Calculated properties

Q: What does PBE+U give for orthorhombic K3BiMn2O6 [Fddd]?
A: The a is 7.293 Å, the unit-cell parameter b is 9.636 Å and the unit cell dimension c is 20.52 Å.

Task: estimate the rev-vdW-DF2 result for W4S7Se [P3m1] (-3% uniaxial strain along [11-20]).
Answer: a 3.177 Å, unit cell dimension c 25.09 Å, density ρ 8.015 g/cc, average nearest-neighbor distance 2.413 Å, shortest S–X distance (X in the first shell) 2.398 Å and d_max from S to its first coordination shell 2.428 Å

Q: What does MACE-MPA-0 (machine-learned potential) give for B2 ErCd (remark: without LO-TO splitting)?
A: The highest optical phonon frequency at Γ is 95 cm-1.

Q: What does DFT (PBE) give for trigonal MnFeTe2 [P-3m1]?
A: The Fermi velocity averaged over the Fermi surface is 3.629 10⁵ m/s and the largest on-site spin moment is 3.528 μ_B.

Task: estimate the DFT (PBEsol) result for Heusler MnCo2Ge.
Answer: volume per atom 11.3 Å³ per atom

Q: What does DFT (PBE) give for SnSi3Ge4 [P3m1]?
A: The E_form is 0.08 eV atom⁻¹.

Task: estimate the DFT (PBEsol) result for tetragonal Zr2Zn [I4/mmm].
Answer: calculated energy gap 0.00 eV

Q: What does MACE-MPA-0 (machine-learned potential) give for trigonal HgSiN2 [P3m1] (-2.4% isotropic strain within the (11-20) plane)?
A: The volume per atom is 12.3 Å³ per atom.

Task: estimate the DFT (PBEsol) result for a sheet of CoBi2Te4.
Answer: WF 4.16 eV

Q: What does DFT (PBE) give for rhombohedral GaSbAs2 [R3m] (remark: without LO-TO splitting)?
A: The highest optical phonon frequency at Γ is 210 cm-1.

Task: estimate the TPSS result for monoclinic ScIn3O6 [Cm].
Answer: average electron effective mass 0.25 m0

Task: estimate the rigid-ion Morse (force field) result for monoclinic TiSiO4 [C2].
Answer: volume per atom 20.0 Å³ per atom

Q: What does SevenNet-l3i5 (machine-learned potential) give for rhombohedral TaWC2 [R-3m]?
A: The E_form is -0.21 eV atom⁻¹.

Q: What does LAK give for tetragonal TaP4 [P4/mmm] (remark: doubtful: it includes the strain energy of another functional's geometry)?
A: The E_form is -0.13 eV atom⁻¹.

Q: What does DFT (PBE) give for a sheet of ZrSSe?
A: The average nearest-neighbor distance is 2.616 Å, the geometric thickness (center to center of the outermost atoms) is 3.030 Å, the a is 3.741 Å and the average Zr-site bond length (6 nearest neighbors) is 2.640 Å.

Q: What does PBE+D3 give for a sheet of GeSe (strained +1% along both in-plane axes) (remark: doubtful)?
A: The E_vac − E_VBM is 5.20 eV.